The (0001) surface of BiYO₃ [R3̄] (9.8 Å thick film) was studied in HSE06, where its E_vac − E_VBM equals 6.91 eV.
Within PBEsol+D3(BJ), a neutral vacant phosphorus site (Vac_{P}) in Al₅NP₄ [I4̄] (30-atom cell, chemical potentials of the pure elements) (remark: doubtful: it includes the strain energy of another functional's geometry) is found to have a formation enthalpy of 3.85 eV.
Within r²SCAN, indium on the cadmium site (In_{Cd}) (site 4 of 7) in Cd₇SSe₂Te₄ [Cm] (1 in every 14 substituted) is found to have an energy of substitution of 0.85 eV.
Selenium on the oxygen site (Se_{O}) in ilmenite lithium metaniobate (1 in every 24 substituted) was studied in r²SCAN, where its energy of substitution equals 4.44 eV.
Within HSE06+D3, a 2D form of Sn₂TiS₆ [R3̄] (2L) (remark: doubtful: the cells may differ in a second way, such as a distortion that only some of them made, so their differences needn't come from the stated change) is found to have a cleaving energy of 0.23 J/m2.
Within r²SCAN, Pb₂Cs₂IBr₅ [Cm] is found to have a ΘD (elastic) of 115.3 K.
In the lab, BaMg2 (P63/mmc) shows a formation enthalpy of -6.4 kJ/mol, or -0.022 eV/atom (Laves phase). BaMg2 [P63/mmc] was studied in HSE06 (remark: doubtful: it includes the strain energy of another functional's geometry), where its ΔHf equals -0.10 eV/atom.
Ge substituting for As in BaIr2BAs [I4mm] (1 in 5) was studied in vdW-DF-C09, where its average DOS within approximately ±0.4 eV of the Fermi level equals 0.365 states/eV per atom.
Within PBEsol, the (110) surface of AlW [Fd3̄m] (8.8 Å thick film) is found to have a surface energy of 2.37 J/m2.
Within PET-OMAD-S (machine-learned potential), a neutral Se-on-S antisite (site 3 of 9) in a sheet of HfSn4S9Se (30-atom cell, from the pure elements) is found to have a formation enthalpy of 0.25 eV.
The (110) surface of AlMn₃Cr₂ [P4/mmm] (4.0 Å thick film) was studied in PBEsol+DMFT, where its largest long-lived d-shell local moment in the paramagnetic state equals 2.098 μ_B and its largest instantaneous d-electron local moment equals 2.824 μ_B.
Within r2SCAN+SOC, Se substituting for Te in V3Te [Pm-3n] (1 in 8) is found to have an energy of substitution of -0.30 eV.
Within HSE06, the (010) surface of Bi₃TeSe₃ [P2₁/m] (8.1 Å thick film) is found to have a conduction band minimum below the vacuum level of 4.16 eV.
A neutral O interstitial in PtAu2 [P-3m1] (27-atom cell, Pt-rich) was studied in MACE-MPA-0 (machine-learned potential), where its formation enthalpy equals 0.52 eV.
Au₂Ni₃CoMn₂N [Fmm2] was studied in OFR2, where its average DOS within approximately ±0.4 eV of the Fermi level equals 0.667 states/eV per atom, its spin polarization near EF equals -18.84 % and its largest single-site spin moment (m_max) equals 3.398 μ_B.
Within PBEsol, molybdenum on the chromium site (Mo_{Cr}) in CrScO₄ [Cmcm] (1 in every 6 substituted) is found to have an average DOS within approximately ±0.4 eV of the Fermi level of 0.340 states/eV per atom, a spin polarization near EF of 96.94 %, a net magnetic moment of the simulation cell (spin only) of 6 μ_B and a largest single-site spin moment (m_max) of 0.915 μ_B.